DFT results

F6PdTl2 (P-3m1) was studied in DFT-r2SCAN, where its formation energy per atom equals -1.81 eV atom⁻¹. A (1 0 0)-oriented surface of FPRuSr (P4/nmm) (4.0 Å thick layer) was studied in DFT-HSE06, where its E_vac − E_VBM equals 4.18 eV. Within GAM, AsHg14Te15Zn2 (Cm) is found to have a calculated electronic gap between occupied and empty levels of 0.000 eV. A (11-20)-oriented surface of BaCaGa2Pt2 (P-3m1) (4.4 Å thick layer) was studied in DFT-r2SCAN, where its mean distance to the closest neighbouring atom equals 2.672 angstrom, its film thickness t from the outermost nuclear positions equals 2.983 angstrom and its minimum distance between any two atoms equals 2.461 angstrom. Within DFT-r2SCAN, a (0 1 0)-oriented surface of Ni2Pt (C2/m) (7.3 Å thick layer) is found to have an electronic density of states near the Fermi level (within about 0.2 eV) of 1.165 states/eV per atom, a spin polarization near EF of -75.20 % and a largest local spin magnetic moment μ_spin of 0.975 μ_B. A P-on-Se substitution (PSe) in SSc2Se (P63/mmc) (1 of 8 replaced) was studied in DFT-HSE06, where its electronic density of states near the Fermi level (within about 0.4 eV) equals 0.279 states/eV per atom. Al3AuSi2Y3 (P31m) was studied in TM, where its electronic density of states near the Fermi level (within about 0.4 eV) equals 0.447 states/eV per atom. NSiTi2 (R-3m) was studied in DFT-HSE06, where its electronic density of states near the Fermi level (within about 0.4 eV) equals 0.545 states/eV per atom.